Simulation summary

1. α-cristobalite SiO₂(101) surface with 4.9 single silanol groups per nm², band of the symmetric B-O stretch of OH bonded to B (mixed with the Si-O stretch of O bonded to B and Si; motion of the slab's own bonds; one mode per cell) at the reacting site before the step B-O-H* + Hf(NMe2)4 → B-O-Hf(NMe2)3* + HNMe2 (earlier: BCl3 binds at O-H and loses Cl as HCl, then H2O replaces the grafted group's Cl with OH, releasing HCl (twice)), 1.6 nm² supercell: DFT (PBEsol) (remark: not checked against measurements; less sure, as it couples to atoms that were held; rough, from few k-points) infrared intensity (per cell, summed over both in-plane directions) 62 km/mol
2. H/Si(100)-(2×1) at 1 ML coverage (one H on each dimerized Si), band of the twist of CH2 bonded to two C (mixed with the twist of CH2 bonded to C and Si; one mode per cell) at the reacting site after the step Si-H* + Si(nPr)Cl3 → Si-Si(nPr)Cl2* + HCl, 1.2 nm² supercell: r2SCAN+rVV10 (remark: not checked against measurements; the product may have lower forms) infrared intensity (per cell, field normal to the surface) 0.3 km/mol